Calculated properties

Calculations on a free-standing (100) film of 6 cation layers cut from antipolar orthorhombic (Pbca) Hf0.5Zr0.5O2 (indexed on a 10.0 × 5.2 × 5.1 Å cell, Hf and Zr in alternate planes, with 1 × (O replaced by NH) on each face per 27 Å² cell) with r2SCAN+rVV10 (remark: not checked against measurements; the bare film is only metastable; sensitive to the arrangement of H) yield a ΔIP vs. bare film (bulk VBM reference, mean of both surfaces) of -0.84 eV. With r2SCAN+rVV10, we obtain for a free-standing (100) film of 6 cation layers cut from polar orthorhombic (Pca21) ZrO2 (polar axis c, with 1 NH3 taken up on each face per 26 Å² cell) (remark: not checked against measurements; the bare film is only metastable; sensitive to the arrangement of H) a ΔIP vs. bare film (bulk VBM reference, mean of both surfaces) of -1.09 eV. Calculations on an unsupported 5-cation-layer HfO2 (101) slab cleaved from the tetragonal P42/nmc phase (indexed on a 3.6 × 3.6 × 5.2 Å cell, with 1 HCl taken up on each face per 45 Å² cell) with r2SCAN+rVV10 (remark: not checked against measurements; the bare film is only metastable; sensitive to the arrangement of H) yield a ΔIP vs. bare film (bulk VBM reference, mean of both surfaces) of 0.45 eV.